Computed values

Calculations on P12O25 (P2_1/m) with HSE06 yield a calculated least direct gap of 6.18 eV.
Calculations on ZrPb2O5 (P2_1/c) with r²SCAN+rVV10 yield a volume of 14.4 Å³ per atom.
With r²SCAN+rVV10, we obtain for BeGeW2Te6 (P-1) a density of 7.42 g/cm³, an energy above competing phases of 57 meV/atom and a cohesive energy of 4.09 eV/atom.
Calculations on SiO2 (P63/mmc) with r²SCAN+rVV10 yield a density of 3.66 g/cm³ and a cohesive energy of 5.93 eV/atom. Experimentally, SiO2 (hexagonal quartz-like) has a density of 2.65 g/cm³. Experimentally, SiO2 (phase not stated) has a cohesive energy of 1864.9 kJ/mol, or 6.4428 eV per atom (298 K).
With r2SCAN, we obtain for Ba2Ca3O5 (C2/m) an energy of formation of -2.99 eV per atom.
With r²SCAN+rVV10, we obtain for TaInS4 (P1) a density of 5.31 g/cm³, an energy above competing phases of 40 meV/atom, a cohesive energy of 4.79 eV/atom and a states at Fermi level of 0.17 per eV per atom.
Calculations on GeRuO4 (P2_1/c) with r2SCAN yield an energy of formation of -1.50 eV per atom.
Calculations on AlMoB2O6 (Pnn2) with r²SCAN+U yield a bulk modulus of 170 GPa.
With r²SCAN+rVV10, we obtain for AgRuO5P (C2/c) a density of 5.81 g/cm³, an energy above competing phases of 6 meV/atom and a cohesive energy of 5.00 eV/atom.
Calculations on NbTiMnN2 (P4/nmm) with r2SCAN yield a net moment of 0.00 μB per atom.
With r2SCAN, we obtain for HeBa3C6 (R-3m) an energy of formation of 0.37 eV per atom.
With r2SCAN, we obtain for GaMn2LuGe (I4mm) a shear modulus of 49 GPa and a Young's modulus of 123 GPa.
Calculations on AlScSiO5 (P-1) with r2SCAN yield a volume of 11.4 Å³ per atom.
With r²SCAN+rVV10, we obtain for RuIrO6Te (P2_1) an energy of formation of -0.99 eV per atom.
Calculations on IrTiInO5 (Pna2_1) with r²SCAN+U yield a calculated least direct gap of 1.32 eV.
Calculations on ordered Cd0.75Zn0.25Se (P-43m) with HSE06 yield a calculated band gap of 1.70 eV.